Calculated properties

formula & case & method & remark & result \\
\hline
sphalerite-structure AlN:Cr (8.33 at.% of cations) & cell and ions relaxed to zero stress, single Al$_{44}$Cr$_{4}$N$_{48}$ SQS cell & r2SCAN+rVV10 & - & volume per cation site 20.98 Å³; net spin moment of the cell (from a start with parallel spins) 12 μB \\
monoclinic (P21/c) Hf0.5Zr0.5O2 with Ca on 6.25% of the cation sites and compensating vacancies on 3.12% of the O sites & clamped to the polar phase's (001) plane at +2% biaxial strain, in its own lowest orientation, one quasi-random Hf15Zr15Ca2O62 cell & r2SCAN+rVV10 & - & volume per cation site 35.05 Å³; mean in-plane stress (positive if tensile) -0.5 GPa \\
Ge-substituted wurtzite GaN (cation-site fraction 6.25%) with compensating cation vacancies (cation-site fraction 2.08%) & cell and ions relaxed to zero stress, single Ga$_{44}$Ge$_{3}$N$_{48}$ SQS cell & r2SCAN+rVV10 & - & volume per cation site 22.56 Å³; c/a ratio 1.629; mean internal parameter u 0.3767 \\
lutetium-doped wurtzite GaN (33.3% of cation sites) & zero stress, single Ga$_{32}$Lu$_{16}$N$_{48}$ SQS, lowest-energy unconstrained switching path found, 48 f.u. reversed & r2SCAN+rVV10 & - & volume per cation site (at the transition state) 26.01 Å³; c/a ratio (at the transition state) 1.559; calculated band gap (at the transition state) 2.04 eV \\
Ca and Si co-doped wurtzite AlN (12.5% and 12.5% of cation sites, respectively) & cell and ions relaxed to zero stress, single Al$_{36}$Ca$_{6}$Si$_{6}$N$_{48}$ SQS cell & r2SCAN+rVV10 & - & volume per cation site 21.89 Å³; c/a ratio 1.595; mean internal parameter u 0.3829 \\
Si-substituted Pca2₁ ZrO$_{2}$, 6.25% of cation sites & (001) film, -1% biaxial strain, one Zr$_{30}$Si$_{2}$O$_{64}$ SQS, lowest-barrier unconstrained switching path found, 32 f.u. & r2SCAN+rVV10 & - & volume per cation site (at the transition state) 33.35 Å³; calculated band gap (at the transition state) 4.30 eV \\
antipolar orthorhombic (Pbca) ZrO2 with La on 3.12% of the cation sites, Y on 3.12% of the cation sites and compensating vacancies on 1.56% of the O sites & stress-free, one quasi-random Zr30LaYO63 cell & r2SCAN+rVV10 & - & volume per cation site 34.10 Å³ \\
polar orthorhombic (Pca21) ZrO$_{2}$ & -1% biaxial strain in the (001) plane of the film & r2SCAN+rVV10 & - & volume per cation site 33.44 Å³; mean polar displacement of the anions from their fluorite sites 0.298 Å; mean in-plane stress (positive if tensile) -4.8 GPa \\
polar orthorhombic Hf$_{0.5}$Zr$_{0.5}$O$_{2}$ (space group 29) with cation-site La at 12.5% and compensating O vacancies on 3.12% of the O sublattice & cell and ions relaxed to zero stress, single Hf$_{14}$Zr$_{14}$La$_{4}$O$_{62}$ SQS cell & r2SCAN+rVV10 & - & volume per cation site 34.87 Å³; mean polar displacement of the anions from their fluorite sites 0.224 Å \\
Hf$_{0.5}$Zr$_{0.5}$O$_{2}$, tetragonal, S.G. P42/nmc, 18.8% of cation sites occupied by Si & cell and ions relaxed to zero stress, single Hf$_{13}$Zr$_{13}$Si$_{6}$O$_{64}$ SQS cell & r2SCAN+rVV10 & the tetragonal cell is distorted, and is tetragonal only on average & volume per cation site 32.67 Å³ \\
Ti-substituted Pca2₁ Hf$_{0.5}$Zr$_{0.5}$O$_{2}$, 6.25% of cation sites & all stresses relaxed to zero, one SQS model Hf$_{15}$Zr$_{15}$Ti$_{2}$O$_{64}$, homogeneous (not domain-wall) switching with polar and spacer layers swapped & r2SCAN+rVV10 & another path to the same state is lower & volume per cation site (at the transition state) 35.38 Å³; calculated band gap (at the transition state) 3.84 eV \\
polar orthorhombic ZrO$_{2}$ (space group 29) with cation-site Mg at 3.12% and compensating O vacancies on 1.56% of the O sublattice & (111) film, ε$_{xx}$ = ε$_{yy}$ = -1%, single SQS cell (Zr$_{31}$MgO$_{63}$) & r2SCAN+rVV10 & - & volume per cation site 33.55 Å³; mean polar displacement of the anions from their fluorite sites 0.280 Å; mean in-plane stress (positive if tensile) -3.4 GPa \\